Computed values

Calculations on hexagonal N6 Nb5 (P6_3/mcm, #193) (wavelength: 633, thickness: 10) with DFT-PBEsol yield a least plasma energy over polarisations of 2.71 eV, a ratio of the second-greatest to the greatest of the three principal plasma energies of 0.83, a reflectance at 633 nm of 51 %, a plasmonic quality −ε1/ε2 at 633 nm of 0.00, a lightness L* of 76 and a redness a* of -2.

With r2SCAN+U, we obtain for hexagonal Ba1 Hf1 Se3 (P6_3/mmc, #194) a density of 6.37 g/cm³ and an energy above competing phases of 70 meV/atom.

Calculations on tetragonal N2 Ti1 (I4/mmm, #139) with DFT-r2SCAN yield an energy of formation of -1.18 eV per atom.

With DFT-r2SCAN, we obtain for rhombohedral Re1 Zr8 (R-3, #148) a shear modulus of 16 GPa and a Young's modulus of 45 GPa.

Calculations on rhombohedral O3 Te1 (R-3c, #167) (temperature: 300) with Boltzmann equation in PET-MAD, on a structure that the potential relaxed and DFT didn't yield a share of the lattice thermal conductivity that is tunnelling between modes at 300 K by the Boltzmann equation in a learned potential of 1.00 %, a share of the heat-carrying phonons' scattering that is by four-phonon collisions at 300 K by the Boltzmann equation in a learned potential of 2.0 %, a free path beyond which half of the heat is carried at 300 K by the Boltzmann equation in a learned potential of 93.7 nm, a lattice thermal conductivity along a at 300 K by the Boltzmann equation in a learned potential of 50.69 W/(m K), a lattice thermal conductivity along b at 300 K by the Boltzmann equation in a learned potential of 50.69 W/(m K) and a lattice thermal conductivity along c at 300 K by the Boltzmann equation in a learned potential of 77.71 W/(m K).

With Meep, on r2SCAN, we obtain for hexagonal Au2 Pa1 Sn1 (P6_3/mmc, #194) a contrast of the mask's dense lines of 94.2 % and a mask's difference in best focus between two pitches of 8.5 nm.

Calculations on chalcopyrite TlAgS2 with r2SCANh yield a net moment of 0.00 μB per atom.

With r2SCAN+rVV10, we obtain for rhombohedral B4 K1 N4 (R3m, #160) an energy of formation of -1.20 eV per atom.

Calculations on cubic Fe1 Mn2 V1 (Fm-3m, #225) with OFR2 yield an energy of formation of -0.06 eV per atom.

With DFT-r2SCAN, we obtain for cubic perovskite BaNbO3 (Pm-3m) (spin-orbit: if heavy) a phonon-limited resistivity at 300 K along the best direction in r2SCAN, with any correction for spin-orbit coupling of 10.04 μΩ cm, a ratio of the highest to the lowest resistivity by direction in r2SCAN, with any correction for spin-orbit coupling of 1.00, a phonon-limited resistivity at 77 K by Ziman's formula of 0.52 μΩ cm, a rise of the phonon-limited resistivity with temperature at 300 K in r2SCAN, with any correction for spin-orbit coupling of 0.504 % per K, a Drude lifetime of the electrons at 300 K in r2SCAN, with any correction for spin-orbit coupling of 22.4 fs and a plasma energy in r2SCAN, with any correction for spin-orbit coupling of 4.67 eV.

With r2SCAN+rVV10, we obtain for rhombohedral Al1 B1 Be3 Ru1 (R3m, #160) a bulk modulus of 210 GPa.

With Boltzmann equation in r2SCAN, we obtain for hexagonal Bi1 Nb2 S6 Ta1 (P6_322, #182) (temperature: 300) a mean lattice thermal conductivity at 300 K by the Boltzmann equation in r2SCAN of 5.62 W/(m K), a lattice thermal conductivity in r2SCAN at 300 K in the worst direction of 3.16 W/(m K), a ratio of the lattice thermal conductivity in r2SCAN at 300 K in the best direction to that in the worst of 2.2, a mean width of the phonons, as a share of their frequency, in r2SCAN at 300 K of 0.6 % and a share of the lattice thermal conductivity that is tunnelling between modes at 300 K by the Boltzmann equation in r2SCAN of 2.44 %.

With Boltzmann equation in r2SCAN, we obtain for Mg1 O1 (temperature: 300) a mean lattice thermal conductivity in r2SCAN at 300 K of 58.2 W/(m K), a lattice thermal conductivity in its worst direction at 300 K by the Boltzmann equation in r2SCAN of 58.16 W/(m K), a ratio of the best direction's lattice thermal conductivity to the worst's at 300 K by the Boltzmann equation in r2SCAN of 1.00, a mean width of the phonons, as a share of their frequency, at 300 K by the Boltzmann equation in r2SCAN of 0.72 % and a share of the lattice thermal conductivity that is tunnelling between modes at 300 K by the Boltzmann equation in r2SCAN of 0.40 %. Measurements on Mg1 O1 (Fm-3m) find a thermal conductivity of 40 W/(m K) (ceramic, 298 K, approximate typical value, dense, fine-grained).

Calculations on trigonal Ge1 Ni3 O5 (P-31m, #162) with r2SCAN+U yield a shear modulus of 44 GPa and a Young's modulus of 116 GPa.

Calculations on a (221) slab of cuprite (Cu2O) with r2SCAN+rVV10 yield a surface energy of 1.05 J/m².

With r2SCAN's bands fitted to HSE06's (with spin-orbit coupling), we obtain for Ge13Te10S3 (R3) (temperature: 300, bands: hse06, carriers: holes, doping: 19) a band gap of the bands used, in HSE06 with spin-orbit coupling of 0.72 eV.